Computed values

* ordered W0.75Mo0.25S0.75Se1.25 [P3m1], P_{Se} center (site 1 of 5), substitution level 1/15: revTPSS (remark: doubtful) net magnetic moment of the simulation cell (spin only) 0.213 Bohr magnetons, maximum spin magnetic moment on a single atom 0.038 Bohr magnetons
* CaZnSn [F-43m]: PBEsol near-Fermi-level density of states (DOS, window half-width ≈ 0.4 eV) 0.135 states/eV per atom
* Sc3Ti5N8 [R-3m]: PBEsol enthalpy of formation -2.0 eV/atom
* Au4GeSb3 [Pm-3m], In_{Au} center (next to 6 Sb), substitution level 1/16: r2SCAN+rVV10 substitutional energy 0.0 eV
* (001) TaPt2 surface [I4/mmm], 8.4 Å thick film: HSEsol work function Φ 5.6 eV
* (110) BeCdO2 surface [I-42d], 6.5 Å thick film: HSE06 mean nearest-neighbor separation 1.718 Å, film thickness t from the outermost nuclear positions 5.394 Å, shortest interatomic contact 1.532 Å
* SiO2 [Ama2]: LDA calculated width of the largest electronic gap close to E_F 5.512 eV, calculated HOMO-LUMO energy gap ΔE_HL 5.512 eV [experimental value: SiO2 (quartz, P3121): band gap 9.0 eV (approximate)]
* HfTiS2Se2 [C2/m]: r2SCAN+D3(BJ) lattice parameter along the a axis 13.45 Å, unit-cell parameter b 3.587 Å, cell parameter along the c axis 6.213 Å
* BaCa2RuFe2O9 [P3m1]: HSEsol calculated E_g 0.0 eV
* (010) MgLu2TiO6 surface [P21/c], 5.5 Å thick film: HSE03 E_vac − E_CBM 2.2 eV
* TaZnAl2 [P4/mmm], neutral V_{Ta} center, 32-atom supercell, referenced to the pure elements: MACE-MPA-0 (machine-learned potential) energy of formation 0.3 eV
* ordered Sr0.5Ca0.5Y2S4 [R3m]: HSE06 lattice parameter along the a axis 8.122 Å, cell parameter along the c axis 20.27 Å
* (110) SrPt2In2 surface [C2/m], 12.1 Å thick film: HSE06 (remark: doubtful: it includes the strain energy of another functional's geometry) γ_surf 0.9 J m-2
* HfTiGe4 [Amm2]: r2SCAN (remark: doubtful: it includes the strain energy of another functional's geometry) enthalpy of formation -0.4 eV/atom
* Hf3S4SeTe [Cm], nanosheet, layer count 2: r2SCAN+D3(BJ)-ATM E_vac − E_CBM 5.0 eV
* (110) GeSi2 surface [I41/amd], slab thickness 8.3 Å, H-passivated: PBEsol E_vac − E_CBM 3.6 eV
* Hf4GaSnN2 [P-6m2], (11-20) surface, 6.4 Å film: HSE06 (remark: doubtful: it includes the strain energy of another functional's geometry) γ_surf 1.8 J m-2
* (110) Sr3BeN2O surface [P4/mmm], 7.9 Å thick film: HISS E_vac − E_CBM 1.4 eV
* (110) UAs surface [Pm-3m], 12.2 Å thick film: r2SCAN magnetic moment per atom 1.5 μ_B/atom
* ordered PtSe1.5Te0.5 [C2/m], Cr_{Pt} center (next to 5 Se and 1 Te), substitution level 1/12: MACE-MPA-0 (machine-learned potential) (remark: doubtful: it includes the strain energy of another functional's geometry) substitutional energy 0.0 eV
* CoPdNi2 [P4/mmm]: vdW-DF2 near-Fermi-level density of states (DOS, window half-width ≈ 0.2 eV) 1.124 states/eV per atom, Fermi-surface average of v_F 3.024 10⁵ m/s, spin polarization near the Fermi level -66.19 %, maximum spin magnetic moment on a single atom 1.707 Bohr magnetons
* Ca2LaZn3 [P4/mmm]: PBEsol (remark: without LO-TO splitting) highest phonon wavenumber at q = 0 (without LO–TO splitting) 174 cm⁻¹
* BaSrCrNbO6 [F-43m]: r2SCAN-L (remark: not the ground state) calculated E_g 1.3 eV
* ordered Cd0.625Hg0.375Se0.5Te0.5 [Pm], Zn_{Hg} center (site 1 of 3), substitution level 1/6: PBEsol substitutional energy -0.6 eV